DFT results

ScTeBr [C2/m, #12] by r²SCAN => m<sub>e</sub>* 1.15 mₑ
BiYO<sub>2</sub>I<sub>2</sub> [P4mm, #99] by LDA => m<sub>e</sub>* 0.23 mₑ
TiSrF<sub>6</sub> [Fm-3m, #225] by WC (remark: doubtful) => m<sub>e</sub>* 5.05 mₑ
MgCd2Hg2O5 [P1] by HSE06 => m<sub>e</sub>* 0.16 mₑ
CdCuCsS<sub>2</sub> [Cmme, #67] by AK13 => m<sub>e</sub>* 1.00 mₑ
Cd<sub>2</sub>SiGeN<sub>4</sub> [I-4, #82] by GGA-PBEsol => m<sub>e</sub>* 0.21 mₑ
AgScSr<sub>2</sub>F<sub>8</sub> [I4/mmm, #139] by GGA-PBEsol => m<sub>e</sub>* 0.69 mₑ
Sn<sub>2</sub>Li<sub>3</sub>NaO<sub>6</sub> [P1, #1] by LDA => m<sub>e</sub>* 0.42 mₑ